DFT results

pristine am-InGaZnO4 surface, Ga atom (bonded to 3 C, and to O of the surface) of intact adsorbed GaMe3, coverage 0.86 × 10¹⁴ cm⁻²; PBEsol ΔSCF on r2SCAN+rVV10 geometries (remark: not checked against measurements; one small patch, and a learned potential made the glass; at best metastable, as a reacted form is lower); ΔBE(Ga 2p3/2) relative to Ga bonded to 3 C in GaMe3(g) -0.99 eV
pristine GaN (10-10) facet, surface Ga atom (bonded to 3 N, and to Br of the adsorbate; 0.1 Å above the adsorbate-free surface's top heavy atom) beside reacted HBr (split into Br (on Ga) and H (on N)), coverage 1.01 × 10¹⁴ cm⁻²; HSE06 ΔSCF on r2SCAN+rVV10 geometries (remark: its lab check passed, but had no case like this; other products may be lower); binding energy offset of the gallium 2p3/2 photoemission peak from the substrate's own peak 0.63 eV